DFT results

| formula | symmetry | system | method | result |
|---|---|---|---|---|
| RbGdS2 | R-3m | at 300 K | r2SCAN+rVV10 | lattice thermal conductivity (a) 5.1 W/(m K); lattice thermal conductivity (b) 5.1 W/(m K); lattice thermal conductivity (c) 2.9 W/(m K) |
| Cu2MoSe4 | P-42m | at 600 K | r2SCAN+rVV10 | lattice thermal conductivity (a) 3.1 W/(m K); lattice thermal conductivity (b) 3.1 W/(m K); lattice thermal conductivity (c) 0.58 W/(m K) |
| MnNb₄O₁₂ | P1 | T = 600 K | r2SCAN+U | lattice thermal conductivity (a) 2.8 W/(m K); lattice thermal conductivity (b) 2.8 W/(m K); lattice thermal conductivity (c) 2.3 W/(m K) |
| VP2S6 | P1 | at 600 K | r2SCAN+rVV10 | lattice thermal conductivity (a) 4.8 W/(m K); lattice thermal conductivity (b) 4.6 W/(m K); lattice thermal conductivity (c) 1.7 W/(m K) |
| BaF₈In₂ | C2/m | T = 300 K | DFT (r2SCAN) | lattice thermal conductivity (a) 3.1 W/(m K); lattice thermal conductivity (b) 2.4 W/(m K); lattice thermal conductivity (c) 3.5 W/(m K) |
| Bi₂ClGdO₄ | P4/mmm | T = 600 K | DFT (r2SCAN) | lattice thermal conductivity 3.0 W/(m K); isotopically pure lattice thermal conductivity 3.0 W/(m K); lattice thermal conductivity in 100 nm grains 2.6 W/(m K); lattice thermal diffusivity 1.3 mm²/s; isochoric heat capacity 2.33 MJ/(m³ K); heat capacity weighted anharmonic linewidth percent of frequency 6.9 |
| Ca₄Sb₂Te | I4̄2d | T = 600 K | r2SCAN+rVV10 | lattice thermal conductivity (a) 0.93 W/(m K); lattice thermal conductivity (b) 0.93 W/(m K); lattice thermal conductivity (c) 1.0 W/(m K) |
| Cd3TeS2 | Fdd2 | at 300 K | r2SCAN+rVV10 | lattice thermal conductivity (a) 2.6 W/(m K); lattice thermal conductivity (b) 2.4 W/(m K); lattice thermal conductivity (c) 2.8 W/(m K) |